{"compound": "Y4RuTe3", "space_group": "Cmmm", "method": "r²SCAN+rVV10", "reflectivity (450 nm) [%]": 31, "reflectivity (550 nm) [%]": 42, "reflectivity (633 nm) [%]": 37, "reflectivity (650 nm) [%]": 36}
{"compound": "YMgAl4", "space_group": "Immm", "method": "r2SCAN", "yttrium 4d density of states at the Fermi energy per eV per yttrium atom": 0.80, "aluminum 3p density of states at the Fermi energy per eV per aluminum atom": 0.24}
{"compound": "Hf3NiAl2C", "space_group": "Fd-3m", "method": "r2SCAN", "optical dielectric constant (real part, 633 nm)": -1.0, "imaginary part of the dielectric function at 633 nm": 20}
{"compound": "YAuBi2", "space_group": "P4/nmm", "method": "r²SCAN+rVV10", "volume per atom [A^3/atom]": 25.6}
{"compound": "LiUCl4", "space_group": "I41/a", "method": "r²SCAN+U", "formation energy from the elements [eV atom⁻¹]": -2.21}
{"compound": "YMo2Si2C", "space_group": "P4/mmm", "method": "r2SCAN", "Y 4d orbital occupancy per atom": 2.0, "EF-referenced center of mass of the occupied Y 4d partial DOS [eV]": -3.21, "Mo 4d orbital occupancy per atom": 5.3, "EF-referenced center of mass of the occupied Mo 4d partial DOS [eV]": -3.18, "Si 3p orbital occupancy per atom": 2.8, "EF-referenced center of mass of the occupied Si 3p partial DOS [eV]": -3.78}
{"compound": "Sc6RuZn5", "space_group": "Cmmm", "method": "r2SCAN", "mean imaginary part of the interband dielectric function from 800 to 2500 nm": 19}
{"compound": "RbHg3Br7", "space_group": "C2/m", "method": "r²SCAN+rVV10", "first-order pressure coefficient of the electronic gap [meV/GPa]": -175, "calculated volumetric deformation potential of the energy gap [eV]": 2.42, "calculated derivative of the smallest direct gap with respect to ln V [eV]": 2.62, "incompressibility K [GPa]": 13.8}
{"compound": "Au(AsF6)F", "space_group": "Imma", "method": "r2SCAN", "Au-site μ_spin magnitude (incl. SOC) [μB]": 0.44, "net spin magnetisation including spin-orbit coupling [μB per formula unit]": 0.09}
{"compound": "La2Ag2Ga3", "space_group": "C2/m", "method": "r2SCAN", "optical dielectric constant (real part, 633 nm)": -1.3, "imaginary part of the dielectric function at 633 nm": 23}
{"compound": "Tl2AgU2Te6", "space_group": "C2/m", "method": "r²SCAN+rVV10", "valence-band separation Ev1 − Ev2 within the VBM spin channel [eV]": 0.16}
{"compound": "Ba2MgPd3Sn4", "space_group": "P-4m2", "method": "r2SCAN", "modulus of rigidity [GPa]": 24.8, "elastic modulus (E) [GPa]": 66.1, "ν": 0.33, "density [g/cc]": 7.15, "incompressibility K [GPa]": 65.4, "universal anisotropy factor AU": 0.47}
{"compound": "TiTa6W2", "space_group": "C2/m", "method": "r2SCAN", "ε2^inter(0.5 eV)": 104, "ε2^inter(0.75 eV)": 52, "ε2^inter(1 eV)": 39, "ε2^inter(1.25 eV)": 28, "ε2^inter(1.5 eV)": 17, "ε2^inter(2 eV)": 14}
{"compound": "K2LiCdBr5", "space_group": "Cmc21", "method": "r²SCAN+rVV10", "effective hole mass parallel to a [m_e]": 1.5, "c-axis hole effective mass [m_e]": 8.7}
{"compound": "CuCdF5", "space_group": "P-1", "method": "r2SCAN", "electron m* at 5° relative to the c axis [m_e]": 1.4, "electron effective mass at 13° from the normal to the ac plane [m_e]": 12}
{"compound": "RbEuIrH6", "space_group": "F-43m", "method": "r2SCAN", "Ir 5d orbital occupancy per atom": 8.0, "occupied Ir 5d band centre relative to the VBM [eV]": -3.74, "H 1s orbital occupancy per atom": 1.2, "occupied H 1s band centre relative to the VBM [eV]": -4.86}
{"compound": "C3H5N5O6", "space_group": "P-1", "method": "r²SCAN+rVV10", "modulus of rigidity [GPa]": 7.9, "elastic modulus (E) [GPa]": 21.1, "ν": 0.33, "density [g/cc]": 1.93, "incompressibility K [GPa]": 20.5, "universal anisotropy factor AU": 4.5}
{"compound": "V2Rh3Ir3", "space_group": "Pm", "system": "Ir-193 Moessbauer spectrometry", "method": "r2SCAN", "mean IS (vs. metallic Ir) [mm/s]": 1.00}
{"compound": "Bi10Mo3O24", "space_group": "C2", "method": "r2SCAN", "mean atoms-in-molecules (AIM) basin volume for Bi [Å^3]": 19.4, "mean atoms-in-molecules (AIM) basin volume for Mo [Å^3]": 10.4, "mean atoms-in-molecules (AIM) basin volume for O [Å^3]": 14.9}
{"compound": "K2CdSeS", "space_group": "P21/m", "method": "r²SCAN+rVV10 shifted to the HSE06 gap", "calculated E_onset − Eg [eV]": 0.08, "E_onset (direct absorption, α = 10/μm) [eV]": 3.41, "absorption coefficient at 589 nm from direct transitions [per μm]": 0.00, "ideal PCE at 0.5 μm absorber thickness (direct transitions only) [%]": 11.0}
{"compound": "Nb4Fe2N", "space_group": "Fd-3m", "method": "r2SCAN", "Nb 4d orbital occupancy per atom": 4.1, "EF-referenced center of mass of the occupied Nb 4d partial DOS [eV]": -2.37, "Fe 3d orbital occupancy per atom": 6.7, "EF-referenced center of mass of the occupied Fe 3d partial DOS [eV]": -2.61, "N 2p orbital occupancy per atom": 4.0, "EF-referenced center of mass of the occupied N 2p partial DOS [eV]": -5.77}
{"compound": "FeRh4Pt", "space_group": "P4/mmm", "method": "r2SCAN", "mean Bader charge on iron atoms [e]": 0.62, "mean Bader charge on rhodium atoms [e]": -0.10, "mean Bader charge on platinum atoms [e]": -0.20}
{"compound": "Gd2B5", "space_group": "P21/c", "method": "r2SCAN", "Drude plasma frequency [eV]": 1.46, "root-mean-square Fermi velocity [×10⁵ m/s]": 2.49, "λ × ρ0 [×10⁻¹⁶ Ω m²]": 62.3, "min. plasma freq. [eV]": 1.29, "maximum Drude plasma frequency [eV]": 1.60, "best-axis ρλ [×10⁻¹⁶ Ω m²]": 52.7}
{"compound": "CH4O7P2Pu", "space_group": "P-1", "method": "r²SCAN+rVV10 shifted to the HSE06 gap", "E_onset (direct absorption, α = 1/μm) [eV]": 3.32, "calculated E_onset − Eg [eV]": 0.04, "E_onset (direct absorption, α = 10/μm) [eV]": 4.58, "absorption coefficient at 589 nm from direct transitions [per μm]": 0.00, "ideal PCE at 0.5 μm absorber thickness (direct transitions only) [%]": 2.0}
{"compound": "AgAl3", "space_group": "Pmmn", "method": "r2SCAN", "Ag 4d orbital occupancy per atom": 9.7, "EF-referenced center of mass of the occupied Ag 4d partial DOS [eV]": -5.81, "Al 3p orbital occupancy per atom": 2.2, "EF-referenced center of mass of the occupied Al 3p partial DOS [eV]": -4.42}
{"compound": "Hf3ZrN", "space_group": "Immm", "method": "r2SCAN", "N(EF) [per eV per atom]": 0.89}
{"compound": "Hf3Nb2In3", "space_group": "Immm", "method": "r2SCAN", "mean atoms-in-molecules (AIM) basin volume for Hf [Å^3]": 18.0, "mean atoms-in-molecules (AIM) basin volume for Nb [Å^3]": 19.8, "mean atoms-in-molecules (AIM) basin volume for In [Å^3]": 23.7}
{"compound": "BaHgZnF6", "space_group": "P312", "method": "r2SCAN", "electron effective mass in the ab plane [m_e]": 0.67, "me*[001] [m_e]": 0.82}
{"compound": "NiMn2Ti3(PO4)6", "space_group": "R3", "method": "r²SCAN+U", "Ni 3d orbital occupancy per atom": 8.2, "occupied Ni 3d band centre relative to the VBM [eV]": -1.89, "Mn 3d orbital occupancy per atom": 5.1, "occupied Mn 3d band centre relative to the VBM [eV]": -2.08, "Ti 3d orbital occupancy per atom": 1.9, "occupied Ti 3d band centre relative to the VBM [eV]": -4.63}
{"compound": "LaTaN2S", "space_group": "P4mm", "method": "r2SCAN", "N 2p orbital occupancy per atom": 4.0, "occupied N 2p band centre relative to the VBM [eV]": -2.54, "S 3p orbital occupancy per atom": 4.7, "occupied S 3p band centre relative to the VBM [eV]": -2.85}
{"compound": "Sr2YAlCr2O7", "space_group": "Ima2", "method": "r2SCAN", "mean Cr spin magnetic moment including the spin polarization it induces [μB]": 3.5}
{"compound": "ScNi2RuB", "space_group": "P4/mmm", "method": "r2SCAN", "shortest Ni–B distance [Å]": 1.94, "shortest Ru–B distance [Å]": 2.04, "shortest Sc–Ru distance [Å]": 2.74}